rhombohedral InGa4N2As3 (space group R3m) was studied in revTPSS, where its calculated band gap equals 0.00 eV.
Within rVV10, monoclinic MnGe2I6 (space group C2/m) is found to have a Voigt–Reuss–Hill shear modulus of 9.60 GPa, an E_VRH of 24.80 GPa, a maximum local spin moment of 4.515 μ_B and a ν (Hill average) of 0.291.